Computed values

bare Rh(111) surface, surface Rh atom (bonded to 9 Rh, and to C of the adsorbate; 0.1 Å above the adsorbate-free surface's top heavy atom) beside intact adsorbed HCHO, coverage = 1.01/nm2 by RPBE ΔSCF on r2SCAN+rVV10 geometries => Rh 3d5/2 core-level binding energy (CLBE, Fermi-level reference, aligned to one measured peak) 306.99 eV, ΔBE(Rh 3d5/2) vs. the substrate peak -0.23 eV